First-principles data

SnReNi2 (space group Fm-3m, #225) was studied in DFT (PBEsol), where its crystal density equals 12.87 g/cc, its avg. NN distance rNN equals 2.606 Å, its lattice parameter a equals 6.017 Å and its mean distance between the rhenium site and the 8 closest atoms equals 2.606 Å.

Within DFT (PBEsol), Ga2GeSiO7 (space group Cm) is found to have a crystal density of 4.822 g/cc, an avg. NN distance rNN of 1.722 Å, a lattice parameter a of 6.389 Å, a lattice constant b of 8.085 Å, a unit-cell edge length c of 4.929 Å and a conventional-cell β of 107.7 degrees.

GaAs (gallium monoarsenide) was studied in DFT (PBEsol), where its crystal density equals 5.214 g/cc, its avg. NN distance rNN equals 2.464 Å, its lattice parameter a equals 5.690 Å and its minimum Ga–neighbor distance d_min equals 2.464 Å. As measured, it has a density of 5.3 g/cm³ (cubic, single crystal) and a = 5.65 Å (unstrained).

Within DFT (PBE), Ni2TeO6 (space group P4_2/mnm, #136) is found to have a crystal density of 6.129 g/cc, an avg. NN distance rNN of 1.935 Å, a lattice parameter a of 4.520 Å, a unit-cell edge length c of 9.045 Å and a mean distance between the nickel site and the 6 closest atoms of 1.936 Å.

Within r2SCAN meta-GGA, GaSe (space group I4/mcm) is found to have a crystal density of 5.192 g/cc, an avg. NN distance rNN of 2.605 Å, a lattice parameter a of 7.792 Å, a unit-cell edge length c of 6.266 Å and an average distance from the Ga site to its first coordination shell of 3.024 Å. In the lab, GaSe (hexagonal) shows a density of 5.03 g/cm³ (300 K).

Within DFT (PBEsol), Hg6S5Se (space group P-4m2, #115) is found to have a crystal density of 7.704 g/cc, an avg. NN distance rNN of 2.555 Å, a lattice parameter a of 4.187 Å, a unit-cell edge length c of 17.74 Å and a mean distance between the mercury site and the 4 closest atoms of 2.563 Å.

Within DFT (PBE), ZnCdCa2O4 (space group P4/mmm, #123) is found to have a crystal density of 5.090 g/cc, an avg. NN distance rNN of 2.352 Å, a lattice parameter a of 4.725 Å, a unit-cell edge length c of 4.704 Å and a mean distance between the calcium site and the 6 closest atoms of 2.359 Å.

Cd5S4Se (space group Cm) was studied in r2SCAN meta-GGA, where its crystal density equals 4.892 g/cc, its avg. NN distance rNN equals 2.557 Å, its lattice parameter a equals 13.92 Å, its lattice constant b equals 4.197 Å, its unit-cell edge length c equals 10.28 Å and its conventional-cell β equals 119.6 degrees.

Within DFT (PBEsol), ScGeSe2I (space group I-4m2, #119) is found to have a crystal density of 4.551 g/cc, an avg. NN distance rNN of 2.666 Å, a lattice parameter a of 4.216 Å, a unit-cell edge length c of 16.52 Å and a mean distance between the germanium site and the 6 closest atoms of 2.886 Å.

Within rev-vdW-DF2, MnS2 (manganese disulphide) (space group Fd-3m, #227) is found to have a crystal density of 3.777 g/cc, an avg. NN distance rNN of 2.322 Å, a lattice parameter a of 9.426 Å and a minimum Mn–neighbor distance d_min of 2.322 Å. Experiment gives MnS2 (hauerite, Pa-3) a density of 3.481 g/cm³ (301 K, X-ray cell volume).

MnNi (space group R-3m, #166) was studied in DFT (PBEsol) (remark: doubtful), where its crystal density equals 9.165 g/cc, its avg. NN distance rNN equals 2.423 Å, its lattice parameter a equals 2.423 Å, its unit-cell edge length c equals 12.14 Å and its mean distance between the manganese site and the 12 closest atoms equals 2.442 Å.

FeMn3As4 (space group Pm, #6) was studied in DFT (PBE), where its crystal density equals 7.686 g/cc, its avg. NN distance rNN equals 2.355 Å, its lattice parameter a equals 5.402 Å, its lattice constant b equals 3.466 Å, its unit-cell edge length c equals 6.005 Å and its conventional-cell β equals 90.19 degrees.

Mn2Sb (space group P4/nmm) was studied in DFT (PBEsol) (remark: not the ground state), where its crystal density equals 8.251 g/cc, its avg. NN distance rNN equals 2.622 Å, its lattice parameter a equals 3.866 Å, its unit-cell edge length c equals 6.240 Å and its average distance from the Mn site to its first coordination shell equals 2.667 Å. In experiments on Mn2Sb (P4/nmm), the density is 7 g/cm³ and a = 4.088 Å (tetragonal).

Ge6SnSe7 (space group I4/mmm, #139) was studied in DFT (PBE), where its crystal density equals 5.524 g/cc, its avg. NN distance rNN equals 2.706 Å, its lattice parameter a equals 4.058 Å, its unit-cell edge length c equals 40.43 Å and its mean distance between the germanium site and the 6 closest atoms equals 2.868 Å.

ZnSb2 (space group Pa-3, #205) was studied in DFT (PBEsol), where its crystal density equals 7.139 g/cc, its avg. NN distance rNN equals 2.733 Å, its lattice parameter a equals 6.599 Å and its mean distance between the zinc site and the 6 closest atoms equals 2.733 Å.

Within DFT (PBE), Ba2InNbO6 (barium indium niobate) (space group P4/mmm, #123) is found to have a crystal density of 6.481 g/cc, an avg. NN distance rNN of 2.200 Å, a lattice parameter a of 4.170 Å, a unit-cell edge length c of 8.523 Å and a mean distance between the indium site and the 6 closest atoms of 2.164 Å.

Zn2MgO3 (space group Cm, #8) was studied in DFT (PBEsol), where its crystal density equals 4.738 g/cc, its avg. NN distance rNN equals 1.971 Å, its lattice parameter a equals 16.88 Å, its lattice constant b equals 3.259 Å, its unit-cell edge length c equals 5.175 Å and its conventional-cell β equals 90.00 degrees.

Within DFT (PBEsol), Sn2SSe (space group P3m1) is found to have a crystal density of 5.496 g/cc, an avg. NN distance rNN of 2.760 Å, a lattice parameter a of 3.955 Å, a unit-cell edge length c of 7.772 Å and a mean distance between the tin site and the 6 closest atoms of 3.014 Å.

TaZrSi2 (space group P4/mmm, #123) was studied in r2SCAN meta-GGA, where its crystal density equals 7.520 g/cc, its avg. NN distance rNN equals 2.617 Å, its lattice parameter a equals 3.722 Å, its unit-cell edge length c equals 5.235 Å and its mean distance between the silicon site and the 6 closest atoms equals 2.627 Å.

Within DFT (PBEsol), cubic perovskite lanthanum aluminium oxide (-1% strain applied along the [001] axis) is found to have a crystal density of 6.675 g/cc, an avg. NN distance rNN of 2.032 Å, a shortest La–X distance (X in the first shell) of 2.654 Å, a longest La bond length in the first coordination shell of 2.671 Å and an average lateral strain of 0.267 %. When unstrained LaAlO3 (pseudocubic perovskite, R-3c) is measured, the density is 6.51 g/cm³ (single crystal, 298 K).

Al2GaP3 (space group P3m1, #156) was studied in DFT-LDA, where its crystal density equals 3.011 g/cc, its avg. NN distance rNN equals 2.345 Å, its lattice parameter a equals 3.833 Å, its unit-cell edge length c equals 9.388 Å and its mean distance between the gallium site and the 4 closest atoms equals 2.344 Å.

Within rev-vdW-DF2, Pb8S3Se3Te2 (space group Pm, #6) is found to have a crystal density of 7.790 g/cc, an avg. NN distance rNN of 2.960 Å, a lattice constant b of 4.374 Å, a unit-cell edge length c of 24.96 Å and a conventional-cell β of 90.27 degrees.

Within r2SCAN meta-GGA, CdS (cadmium monosulfide) (space group P6_3mc, #186) is found to have a crystal density of 4.711 g/cc, an avg. NN distance rNN of 2.547 Å, a lattice parameter a of 4.162 Å, a unit-cell edge length c of 27.16 Å and a mean distance between the cadmium site and the 4 closest atoms of 2.548 Å. Experiment gives CdS (greenockite, hexagonal, P63mc) a density of 4.82 g/cm³.

Within DFT (PBE), GaIn2As3 (space group Imm2, #44) is found to have a crystal density of 5.260 g/cc, an avg. NN distance rNN of 2.557 Å, a lattice parameter a of 4.269 Å, a lattice constant b of 12.81 Å, a unit-cell edge length c of 6.050 Å and a mean distance between the arsenic site and the 4 closest atoms of 2.619 Å.

Within DFT (PBEsol), NbOS (space group Pmn2_1, #31) is found to have a crystal density of 5.066 g/cc, an avg. NN distance rNN of 2.081 Å, a lattice parameter a of 3.091 Å, a lattice constant b of 5.644 Å, a unit-cell edge length c of 5.296 Å and a mean distance between the niobium site and the 6 closest atoms of 2.263 Å.

Within DFT (PBEsol), ZnLiAgS2 (space group I-4m2, #119) is found to have a crystal density of 4.822 g/cc, an avg. NN distance rNN of 2.498 Å, a lattice parameter a of 3.722 Å, a unit-cell edge length c of 12.14 Å and a mean distance between the silver site and the 8 closest atoms of 3.078 Å.

V2Re3CoGa2 (space group R3m) was studied in DFT (PBEsol), where its crystal density equals 13.38 g/cc, its avg. NN distance rNN equals 2.539 Å, its lattice parameter a equals 4.231 Å, its unit-cell edge length c equals 20.62 Å and its average distance from the Re site to its first coordination shell equals 2.669 Å.

Within rev-vdW-DF2, GeSe (germanium(II) selenide) (space group P6_3/mmc, #194) is found to have a crystal density of 5.501 g/cc, an avg. NN distance rNN of 2.844 Å, a lattice parameter a of 3.904 Å, a unit-cell edge length c of 6.934 Å and a minimum Ge–neighbor distance d_min of 2.844 Å. Measurements on GeSe (Pnma) find a density of 5.6 g/cm³.

Within DFT (PBEsol), TlCuO2 (space group P6_3/mmc, #194) is found to have a crystal density of 8.143 g/cc, an avg. NN distance rNN of 1.925 Å, a lattice parameter a of 3.480 Å, a unit-cell edge length c of 11.66 Å and a mean distance between the thallium site and the 6 closest atoms of 2.298 Å.

Within r2SCAN meta-GGA, WVN2 (space group Pmm2) is found to have a crystal density of 11.56 g/cc, an avg. NN distance rNN of 2.119 Å, a lattice parameter a of 2.761 Å, a lattice constant b of 2.817 Å, a unit-cell edge length c of 4.853 Å and a mean distance between the tungsten site and the 6 closest atoms of 2.144 Å.

Ni (nickel) was studied in DFT (PBE), where its crystal density equals 8.949 g/cc, its avg. NN distance rNN equals 2.488 Å, its lattice parameter a equals 3.519 Å and its mean distance between the nickel site and the 12 closest atoms equals 2.488 Å. As measured, it has a density of 8.9 g/cm³ (cubic, 293 K) and a = 3.524 Å (fcc).

TlAlPAs (space group P3m1) was studied in DFT (PBEsol), where its crystal density equals 5.652 g/cc, its avg. NN distance rNN equals 2.491 Å, its lattice parameter a equals 4.099 Å, its unit-cell edge length c equals 6.810 Å and its mean distance between the thallium site and the 4 closest atoms equals 2.605 Å.